Simulation summary

Task: estimate the HSE06 on r2SCAN geometries result for the nearest metal to an H on metal at interstitial H (charge -1) in InGaZnO4 in the amorphous phase (remark: such values missed their lab check; a learned potential made the glass; some sites aren't minima in HSE06; some sites include a lasting rearrangement of the glass; most sites probably have a lower form).
Answer: size of the quadrupole coupling C_Q of ⁷¹Ga (mean over 17 sites where that is Ga) 20.0 MHz, size of the quadrupole coupling C_Q of ⁷¹Ga (lowest of 17 sites where that is Ga) 6.7 MHz, size of the quadrupole coupling C_Q of ⁷¹Ga (highest of 17 sites where that is Ga) 37.7 MHz, scatter (1σ) of the size of the quadrupole coupling C_Q of ⁷¹Ga (over 17 sites where that is Ga) 9.5 MHz, size of the quadrupole coupling C_Q of ⁷¹Ga (mean over the 8 sites where it's bonded to 3 O and 1 H) 20.1 MHz and size of the quadrupole coupling C_Q of ⁷¹Ga (mean over the 7 sites where it's bonded to 4 O and 1 H) 23.0 MHz